[r2SCAN] Ce2Co3Ga in P63/mmc: V/N = 15.8 Å^3/atom
[r²SCAN+U] Ni16CoSi7O32 in P1, triclinic: V/N = 10.1 Å^3/atom
[r2SCAN] Li15MnO8 in Pm, monoclinic: V/N = 8.4 Å^3/atom
[r2SCAN] Y10Rh3Pd27 in I4/m, tetragonal: V/N = 17.1 Å^3/atom